According to r²SCAN, ZrNiCuAl (F-43m) has a real part of the relative permittivity at 633 nm of 2.5 and an imaginary part of the dielectric function at 633 nm of 14.
According to r²SCAN, PdCuGa (C2/m) has a ⟨V$_{Bader}$⟩(Pd) of 16.5 Å^3, a ⟨V$_{Bader}$⟩(Cu) of 12.0 Å^3 and a ⟨V$_{Bader}$⟩(Ga) of 12.3 Å^3.
At the r²SCAN level, CaFeIrP$_2$ (I-4m2) shows a calcium 3d density of states at the Fermi energy per eV per calcium atom of 0.26, an iron 3d density of states at the Fermi energy per eV per iron atom of 1.25, an iridium 5d density of states at the Fermi energy per eV per iridium atom of 0.53 and a phosphorus 3p density of states at the Fermi energy per eV per phosphorus atom of 0.21.
According to r²SCAN, ThMo6S8 (R-3) has an electron mass m* in the basal (ab) plane of 1.8 m₀ and an electron effective mass m$_e$* along the c direction of 0.90 m₀.
According to r²SCAN, CaAgZn$_2$Al$_2$ (P-3m1) has a calculated band gap E$_g$ of 0.0 eV.
At the r²SCAN level, YScZn2 (P4/mmm) shows an unscreened Drude plasma frequency ħω_p of 4.23 eV, a lowest of the three principal unscreened plasma energies of 4.09 eV, an energy of the lowest-lying plasmon of 13.00 eV, a solar energy absorption of an opaque layer of 48 %, a T$_{vis}$ of a 10 nm film of 26 % and a bandwidth of hyperbolic dispersion of 0.00 eV.
At the r²SCAN level, Sr$_2$Co$_3$RuGe$_4$ (P-4m2) shows a magnitude of C$_Q$(Ru) of 35.5 MHz and a highest zero-field quadrupole resonance frequency of the Ru nuclei of 10.6 MHz.
According to r²SCAN, Ta$_2$Nb$_4$C$_3$S$_3$ (C2/c) has a ρλ product along the least favorable axis of 38.7 ×10⁻¹⁶ Ω m².